DFT results

compound, system, method, remark, ¹⁷O NMR quadrupolar coupling parameter C_Q [MHz]
amorphous InGaZnO4 (cooled at 3 K/ps), "O atom (bonded to 4 In and 1 Zn; 2.56 Å from the defect) at an O vacancy holding one H (charge +1; as H on metal; the missing O was bonded to 2 In and 1 Ga; nearest metals Ga at 1.8 Å, In at 2.0 Å, In at 2.4 Å, Zn at 3.2 Å and Zn at 3.3 Å)", LAK on r2SCAN geometries, such values missed their lab check; a learned potential made the glass, -1.02